Computed values

When a Ge vacancy near the interface of SiO2 on Si0.75Ge0.25(110) strained to Si (6.8 Å into the Si0.75Ge0.25 from interface 1, at a site bonded to 1 Ge + 3 Si) is calculated with HSE (remark: one site in one model; one charge is only metastable; the defect moves or rebonds away from this site; this method missed its lab check; includes rebonding), the defect level above the Si$_{0.75}$Ge$_{0.25}$ VBM for a change of charge from -2 to -3 with atoms frozen in the initial-state geometry is 1.52 eV, the defect level above the Si$_{0.75}$Ge$_{0.25}$ VBM for a change of charge from -3 to -2 with atoms frozen in the initial-state geometry is 1.05 eV and the mass-weighted atomic displacement on charge capture or emission, ΔQ (-2/-3) is 5.8 amu^½ Å.

We ran r2SCAN+rVV10 on the reaction H2O(g) → O(surface) + H2(g) on initially bare InP(110), after adsorbing 16.3 O per nm² (1.47 nm² cell) (remark: this method missed its lab check on metals; a rebuilt layer, which a real surface needn't reach) and found that its coverage-averaged reaction energy, 0 → this coverage is -0.65 eV.

We ran PBEsol on HSE06 geometries on B$_{Al}$-Ca$_{Al}$ in w-AlN (charge +1, spin 1, about C1 symmetry, nucleus: Ca with 5 N at 2.18 to 2.92 Å, part of the defect, 2.92 Å from the atom with the most spin) (remark: the isotropic part lacks core polarization) and found that its isotropic ⁴³Ca hyperfine coupling a is 1.81 MHz and its anisotropic ⁴³Ca hyperfine constant b (A∥ = a + 2b) is -3.15 MHz.

When the reaction CO2* → CO* + O* on Al-terminated D023-ZrAl3(110) is calculated with harmonic transition-state theory on r2SCAN+rVV10//rev-vdW-DF2 (remark: the same calculation in rev-vdW-DF2 missed its lab check on barriers), the log10 of the forward rate constant in s⁻¹ at 200 °C is 11.2, the log10 of the forward rate constant in s⁻¹ at 300 °C is 11.5, the log10 of the forward rate constant in s⁻¹ at 400 °C is 11.7, the log10 of the reverse rate coefficient in s⁻¹ per surface site at 300 °C, for unit coverages of the reacting species is 0.2 and the log10 of the reaction probability per incident gas molecule at 300 °C is 0.0.

We ran optB88-vdW//rev-vdW-DF2 on the reaction Ru(PhEt)(chd)* → Ru(cyclo[CH2CHCHCHCHCH])(PhEt)* + H* on Ru(10-15) precovered with 1.2 PhEt per nm² (1.69 nm² cell, PhEt: ethylbenzene, chd: 1,3-cyclohexadiene) (remark: the same calculation in rev-vdW-DF2 missed its lab check on clean surfaces' barriers; an adsorbate's ring lies on the surface, and has nearly left its metal) and found that its activation energy (E$_{a}$) relative to the adsorbed reactant state is 0.49 eV.

When Mg$_{Al}$-Si$_{Al}$ in theta-Al$_{2}$O$_{3}$ (C2/m) (energetically preferred configuration in each charge state) is calculated with HSEsol (remark: the pair may not be bound; not checked against measurements), the min eig(P$_{ij}$), elastic dipole tensor, q = -2, E$_{F}$ − E$_{VBM}$ = 0 (positive for expansion) is 4.2 eV, the P$_{2}$ (principal elastic dipole components ordered P$_{1}$ ≤ P$_{2}$ ≤ P$_{3}$, positive = expansive), q = -2, E$_{F}$ = E$_{VBM}$ is 12.1 eV and the elastic dipole tensor, max. principal value (q = -2, E$_{F}$ at VBM, > 0 for expansion) is 20.8 eV.

When Pca21 Hf$_{0.5}$Zr$_{0.5}$O$_{2}$ with Se replacing 1.56% of the anions (zero stress, single Hf$_{16}$Zr$_{16}$O$_{63}$Se SQS, single domain, axis 1 ∥ long axis, axis 3 ∥ P (fluorite reference)) is calculated with r²SCAN (remark: not checked against measurements), the piezoelectric coefficient d$_{33}$ is -1.7 pm/V, the piezoelectric coefficient d$_{31}$ is -3.7 pm/V, the piezoelectric coefficient d$_{32}$ is -1.9 pm/V, the piezoelectric coefficient d$_{15}$ is -2.3 pm/V, the piezoelectric coefficient d$_{24}$ is 7.8 pm/V and the d33,f piezo coefficient of a clamped thin film (c-axis direction) is -3.44 pm/V.

We ran LAK ΔSCF on r2SCAN geometries on an O atom (neighbours Ga at 1.88 Å (which has 3 O), Zn at 1.92 Å (4 O), In at 2.09 Å (5 O); 2.92 Å from the defect) at an O vacancy (charge 0; the missing O was bonded to 3 Ga and 1 Zn; nearest metals Ga at 1.4 Å, Ga at 1.8 Å, Ga at 2.4 Å, Zn at 2.5 Å and Ga at 3.7 Å) in amorphous oxide with a metal composition of In:Ga:Zn = 1:4:1 (remark: not checked against measurements; a learned potential made the glass) and found that its O 1s core-level binding energy shift relative to the O average in the defect-free film is -0.52 eV.

When S$_{O}$-Zr$_{Si}$ in quartz (SiO$_{2}$) (P3$_{2}$21) (charge state +2) is calculated with r²SCAN, the Bader charge on a single O atom at 3.6 Å from the defect centre is -1.61 e, the Bader charge on a single O atom at 3.7 Å from the defect centre is -1.60 e, the Bader charge on a single O atom at 3.9 Å from the defect centre is -1.60 e, the Bader charge on a single O atom at 4.0 Å from the defect centre is -1.59 e, the average net Bader charge of 2 oxygen atoms at a distance of 4.1 Å from the defect centre is -1.61 e and the Bader charge on a single O atom at 4.2 Å from the defect centre is -1.60 e.

When vacancy-mediated antimony diffusion in cubic ZrN (Fm$\bar{3}$m) (N sublattice, paired with V_N, rich limits at the elemental references or the onset of spontaneous vacancy formation, other compounds not considered) is calculated with PBEsol on r2SCAN geometries (remark: the same calculation in r2SCAN missed its lab check; diffusion in real samples may be far faster), the activation energy of diffusion with equilibrium vacancies, Zr-rich is 3.03 eV and the activation energy of diffusion with equilibrium vacancies, N-rich is 6.01 eV.

When an N atom (in NH2; bonded to 2 H, and to 2 Cu of the surface; one of 2 alike) of the adsorbed product of the step N2H4 → NH2* + NH2* (N2H4 dissociates at its N-N bond) on bare Cu(111) (coverage 1.14 per nm²) is calculated with r2SCAN+rVV10 (remark: the product may have lower forms), the bonded N–H distance is 1.02 angstrom, the N–Cu bond length to the surface is 1.96 angstrom and the vertical distance above the highest heavy atom of the adsorbate-free surface is 1.6 angstrom.

We ran r2SCAN-D4//ωB97X-D3(BJ) on gaseous Mn(CF3)(CO)5 (name: pentacarbonyl(trifluoromethyl)manganese) (remark: not checked against measurements; the double hybrid and the other functionals disagree) and found that its VIE is 9.42 eV and its IE_ad is 9.20 eV.

When diffusion of the interstitial N along the coincidence interface of B20 CoSi(001) with Ti-terminated TiN(111) (6:15 supercell match, relative rotation 0°, with the strain (1.5% and -2.4%) applied to TiN) is calculated with RPBE (remark: the same calculation in r2SCAN missed its lab check; an idealized interface; not relaxed in its magnetic state; the interface was relaxed in a higher electronic state), the activation energy for migration along [100] is 1.35 eV, the activation energy for migration along [010] is 1.60 eV, the lowest-direction migration energy relative to bulk is 0.42 eV and the migration barrier in the easiest direction minus the bulk's, plus the segregation energy is -2.97 eV.

When an O atom (bonded to 1 Ga and 3 Zn at 1.90 to 2.22 Å) in amorphous oxide with a metal composition of In:Ga:Zn = 1:3:6 (quenched sample no. 7, free of defects) is calculated with LAK on r2SCAN geometries (remark: such values missed their lab check; a learned potential made the glass), the ¹⁷O QCC (C_Q) is -2.92 MHz.

We ran ωB97M-V/SMD//B3LYP-D4 on water-induced Si–Si bond scission in the Si(SiH$_{3}$)(OH)$_{2}$-SiH$_{3}$ cluster model of silicon in aqueous solution (+6 explicit H2O, pure H2O, associative) (remark: this method missed its lab check) and found that its Gibbs free energy of the reactant complex relative to the separated reactants at 25 °C is 9.7 kJ mol⁻¹, its relative free energy ΔG of the adduct IM1 at 25 °C (separated reactants taken as zero) is 77.3 kJ mol⁻¹, its ΔG(separated reactants → TS2) for Si–Si bond cleavage at 25 °C is 83.0 kJ mol⁻¹, its relative Gibbs energy ΔG of INT2 (bond cleaved, incoming group bound to the central atom, 25 °C, separated reactants as zero) is 62.0 kJ mol⁻¹, its ΔG(separated reactants → H-transfer TS3) at 25 °C is 62.6 kJ mol⁻¹ and its G$_{rel}$ of the product complex (25 °C, reference: infinitely separated reactants) is -101.1 kJ mol⁻¹.

We ran harmonic transition-state theory on r2SCAN+rVV10//rev-vdW-DF2 on the reaction Co(tmeda)Cl2* → Co(CH3N(CH3)CH2CHN(CH3)CH3)Cl2* + H* on Co(0001) (tmeda: tetramethylethylenediamine) (remark: the same calculation in rev-vdW-DF2 missed its lab check on barriers; a bond is so stretched that an adsorbate may be little more than its pieces; its magnetic state may differ from rev-vdW-DF2's; the barrier may be far too high, as the path may not begin at the reactant's lowest pose; it probably has a faster way to split; further bonds break past the saddle) and found that its log10 of the forward rate constant in s⁻¹ at 200 °C is -21.6, its log10 of the forward rate constant in s⁻¹ at 300 °C is -15.7 and its log10 of the forward rate constant in s⁻¹ at 400 °C is -11.6.